{"compound": "silicon-rich hydrogenated amorphous silicon nitride (SiN:H) with 13% H (modelled as Si52N56H16)", "system": "reaction Si-N + HCl → Si-Cl + H-N of one molecule with one Si-N bond, at one 1.78 Å bond picked for a low transition state, with the attacked Si bonded to 3 N and 1 Si, and the leaving N to 3 Si at angles of 103° and 113° to the bond, with the molecule beside it, before it reacts", "method": "r2SCAN+rVV10", "remark": "the glass is a bond-switching model", "Bader atomic charge Q of the attacked silicon centre [e]": 2.71, "partial charge (Bader) on the leaving N [e]": -2.28, "net Bader charge on the reacting molecule's Cl [e]": -0.38, "transferred-H Bader charge [e]": 0.34}
{"compound": "amorphous SiOCN with 11 at.% H (Si40O40N18C10H14 model)", "system": "reaction Si-N + CH3OH → Si-OCH3 + H-N of one molecule with one Si-N bond, at one 1.72 Å bond picked for a low transition state, with the attacked Si bonded to 1 O and 3 N, and the leaving N to 1 H and 2 Si at angles of 116° and 116° to the bond, at the transition state", "method": "r2SCAN+rVV10", "remark": "the glass is a bond-switching model; the attacked bond doesn't fully break", "Bader atomic charge Q of the attacked silicon centre [e]": 3.15, "partial charge (Bader) on the leaving N [e]": -1.87, "net Bader charge on the reacting molecule's O [e]": -1.31, "transferred-H Bader charge [e]": 0.59}
{"compound": "densified amorphous SiO2", "system": "reaction Si-O + NH3 → Si-NH2 + H-O of one molecule with one Si-O bond, at one 1.64 Å bond picked for a low transition state, with the attacked Si bonded to 4 O, and the leaving O to 2 Si at an angle of 122° to the bond, before the molecule comes", "method": "r2SCAN+rVV10", "remark": "the glass is a bond-switching model", "Bader atomic charge Q of the attacked silicon centre [e]": 3.27, "partial charge (Bader) on the leaving O [e]": -1.62}
{"compound": "amorphous Hf2Si2O5N2 network", "system": "reaction Si-O + H2 → Si-H + H-O of one molecule with one Si-O bond, at one 1.59 Å bond picked as typical, with the attacked Si bonded to 2 O and 2 N, and the leaving O to 1 Si and 1 Hf at an angle of 171° to the bond, at the transition state", "method": "r2SCAN+rVV10", "remark": "a learned potential made the glass; other bonds change too; the attacked bond doesn't fully break", "Bader atomic charge Q of the attacked silicon centre [e]": 3.13, "partial charge (Bader) on the leaving O [e]": -1.43, "atoms-in-molecules (AIM) net charge of the molecule's attacking hydrogen [e]": -0.63, "transferred-H Bader charge [e]": 0.54}
{"compound": "amorphous MgSiO3", "system": "reaction Si-O + HBr → Si-Br + H-O of one molecule with one Si-O bond, at one 1.62 Å bond picked as typical, with the attacked Si bonded to 4 O, and the leaving O to 1 Si and 2 Mg at angles of 100° and 141° to the bond, in the product", "method": "r2SCAN+rVV10", "remark": "a learned potential made the glass; other bonds change too; the molecule falls apart with no barrier; the attacked bond doesn't fully break", "Bader atomic charge Q of the attacked silicon centre [e]": 3.18, "partial charge (Bader) on the leaving O [e]": -1.51, "net Bader charge on the reacting molecule's Br [e]": -0.77, "transferred-H Bader charge [e]": 0.63}
{"compound": "amorphous Y2Si2O7", "system": "reaction Si-O + HF → Si-F + H-O of one molecule with one Si-O bond, at one 1.65 Å bond picked for a low product, with the attacked Si bonded to 4 O, and the leaving O to 1 Si and 2 Y at angles of 92° and 122° to the bond, before the molecule comes", "method": "r2SCAN+rVV10", "remark": "a learned potential made the glass", "Bader atomic charge Q of the attacked silicon centre [e]": 3.20, "partial charge (Bader) on the leaving O [e]": -1.57}
{"compound": "amorphous SiO_x (x = 1.75) in a supercell of composition Si40O70", "system": "reaction Si-O + HCl → Si-Cl + H-O of one molecule with one Si-O bond, at one 1.65 Å bond picked for a low transition state, with the attacked Si bonded to 3 O and 1 Si, and the leaving O to 2 Si at an angle of 135° to the bond, with the molecule beside it, before it reacts", "method": "r2SCAN+rVV10", "remark": "the glass is a bond-switching model", "Bader atomic charge Q of the attacked silicon centre [e]": 2.44, "partial charge (Bader) on the leaving O [e]": -1.64, "net Bader charge on the reacting molecule's Cl [e]": -0.38, "transferred-H Bader charge [e]": 0.37}
{"compound": "amorphous Si2N2O network", "system": "reaction Si-N + H2S → Si-SH + H-N of one molecule with one Si-N bond, at one 1.87 Å bond picked for a low transition state and for a low product, with the attacked Si bonded to 1 O and 3 N, and the leaving N to 3 Si at angles of 89° and 153° to the bond, in the product", "method": "r2SCAN+rVV10", "remark": "a learned potential made the glass", "Bader atomic charge Q of the attacked silicon centre [e]": 3.04, "partial charge (Bader) on the leaving N [e]": -2.02, "net Bader charge on the reacting molecule's S [e]": -0.61, "transferred-H Bader charge [e]": 0.46}